NaTaS2O (P4/mmm) by GGA-PBE (remark: doubtful: it includes the strain energy of another functional's geometry) => excess enthalpy over a mechanical mixture of Pm-3m NaTaO3 and Pm-3m NaTaS3 -28.48 meV/atom